{"formula": "Ti₃Mn₂ intermetallic", "sg": "P4/mmm", "xc": "r2SCAN", "formation energy [eV atom⁻¹]": -0.07}
{"formula": "HfZrInC (hafnium zirconium indium carbide)", "sg": "P6̄m2", "xc": "r2SCAN", "formation energy [eV atom⁻¹]": -0.83}
{"formula": "Ba₂BiSnS₅ (barium bismuth tin sulfide)", "sg": "Cmc2₁", "xc": "r2SCAN+rVV10", "formation energy [eV atom⁻¹]": -1.39}
{"formula": "HoErNCl3", "sg": "C2/m", "xc": "r2SCAN+rVV10", "formation energy [eV atom⁻¹]": -2.55}
{"formula": "Ho₃Ag₄Sn₄ intermetallic", "sg": "Immm", "xc": "r2SCAN", "formation energy [eV atom⁻¹]": -0.52}
{"formula": "InGaAl₂Br₈ (indium gallium aluminum bromide)", "sg": "P3̄m1", "xc": "r2SCAN+rVV10", "formation energy [eV atom⁻¹]": -1.00}
{"formula": "Na₂UGeTe₄", "sg": "P2/m", "xc": "r2SCAN+rVV10", "formation energy [eV atom⁻¹]": -0.83}
{"formula": "BaIr₂Ga₂ intermetallic", "sg": "Fddd", "xc": "r2SCAN", "formation energy [eV atom⁻¹]": -0.65}